Computed values

compound; symmetry; case; theory; remark; result
an extra Mn atom in amorphous Si3N4; -; charge 0, mean over cells' lowest sites; DFT-r2SCAN; "this method missed its lab check; a learned potential made the glass; the guest binds to a flaw of the glass in some cells"; NN distance around Mn 2.01 Å
Ag; Fm-3m; Mn on Ag's site at the 1/2⟨110⟩ edge dislocation, Burgers vector 1/2⟨110⟩, line along ⟨112⟩, glide plane (111), one defect per 9.9 Å of line; DFT-PBEsol; -; "nearest-neighbor distance of Mn at the dislocation core 2.75 Å; net charge of Mn at the dislocation core from Löwdin population analysis 0.41 e; Hirshfeld magnetic moment of Mn at the dislocation core 3.95 Bohr magnetons; core-centre distance of the minimum-energy site 6.4 Å; Voronoi excess volume of its most favourable core site before segregation -2.1 %"